Formula & Space group & Theory & Remark & Electron effective mass m* [m₀] \\
\hline
Rb$_{2}$CaThTe$_{4}$ & P2/m & r²SCAN+rVV10 & - & 0.66 \\
SnSi5 & P3m1 & HSE06 & - & 0.28 \\
zinc metasilicate & Amm2 & TASK & - & 0.46 \\
LuZn$_{2}$SbSO$_{5}$ & P1 & LDA & - & 0.24 \\
BeZn$_{2}$OTe$_{2}$ & P6$_{3}$mc & HSE06 & - & 0.16 \\
SrGe$_{2}$Se$_{3}$ & P-3m1 & LDA & - & 0.17 \\
MgAg2SiSe4 & I-4 & PBEsol & - & 0.13 \\
Li$_{2}$HgS$_{2}$ & I4/mmm & r²SCAN & - & 0.40 \\
ZnCd4S2Se3 & R3m & LDA & - & 0.06 \\
Rb2InLuS4 & P2/m & LDA & doubtful & 0.22 \\
ordered CuBS$_{1.5}$Se$_{0.5}$ & C2 & LDA & - & 0.44 \\
MgZrIrAl & F-43m & EV93 & - & 1.28 \\
Cs2KAl3Bi3H3 & R3 & LDA & - & 0.07 \\
SrBi2ZrO6 & R-3 & PBEsol & - & 0.67 \\
BiAlSb$_{2}$S$_{6}$ & R3m & rVV10 & - & 0.23 \\
Cs$_{2}$AgSb & Cmcm & PBEsol & doubtful & 0.44 \\
Sn2As2STe4 & P-3m1 & HSE06 & - & 0.12 \\
Cs$_{2}$HfCl$_{4}$Br$_{2}$ & C2/m & optB88-vdW & doubtful & 2.10 \\
CsYS$_{2}$O$_{8}$ & P-3m1 & EV93 & - & 0.90 \\
ordered BaS$_{0.2}$Se$_{0.8}$ & Immm & OFR2 & doubtful & 0.42 \\
Sr2Al2Si2P3N3 & P1 & r²SCAN & - & 0.48 \\
Na4Cd2S2TeSe & Cm & PBEsol+D3(BJ) & - & 0.12 \\
ordered Mg$_{0.25}$Cd$_{0.75}$Se$_{0.75}$S$_{0.25}$ & R3m & LMBJ & - & 0.22 \\
InAl$_{5}$P$_{6}$ & C222 & r²SCAN & doubtful & 0.34 \\